Simulation summary

Lu2Ni2Al (Immm), (110) top surface, current in that plane and perpendicular to [1-11], single crystal with fully diffuse surfaces | r2SCAN + a Boltzmann size-effect model (remark: not checked against measurements; its bulk resistivity comes from a calculation that missed its lab check) | 295 K resistivity of a square nanowire, 5 nm × 5 nm cross-section 67.6 μΩ·cm | 295 K resistivity of a square nanowire, 10 nm × 10 nm cross-section 47.2 μΩ·cm | 295 K resistivity of a square nanowire, 20 nm × 20 nm cross-section 37.0 μΩ·cm
CaAu2 (Imma), (010) top surface, current in that plane and perpendicular to [100], single crystal with fully diffuse surfaces | r2SCAN + a Boltzmann size-effect model (remark: not checked against measurements; its bulk resistivity comes from a calculation that missed its lab check) | 295 K resistivity of a square nanowire, 5 nm × 5 nm cross-section 41.2 μΩ·cm | 295 K resistivity of a square nanowire, 10 nm × 10 nm cross-section 26.7 μΩ·cm | 295 K resistivity of a square nanowire, 20 nm × 20 nm cross-section 19.2 μΩ·cm
CdPt₂Ca₂ (Immm, #71), monocrystalline with (110) top facet, current flow in the plane of that facet and normal to [1-11], zero surface specularity | r2SCAN + a Boltzmann size-effect model (remark: not checked against measurements; its bulk resistivity comes from a calculation that missed its lab check) | 295 K resistivity of a square nanowire, 5 nm × 5 nm cross-section 51.0 μΩ·cm | 295 K resistivity of a square nanowire, 10 nm × 10 nm cross-section 30.9 μΩ·cm | 295 K resistivity of a square nanowire, 20 nm × 20 nm cross-section 20.9 μΩ·cm
Au₃Hf (Pmmn, #59), upper face (010), I parallel to the (010) plane and ⊥ [100], single grain, diffuse surfaces (p = 0), lattice parameters with a less than b | r2SCAN + a Boltzmann size-effect model (remark: not checked against measurements; its bulk resistivity comes from a calculation that missed its lab check) | 295 K resistivity of a square nanowire, 5 nm × 5 nm cross-section 76.6 μΩ·cm | 295 K resistivity of a square nanowire, 10 nm × 10 nm cross-section 55.3 μΩ·cm | 295 K resistivity of a square nanowire, 20 nm × 20 nm cross-section 44.5 μΩ·cm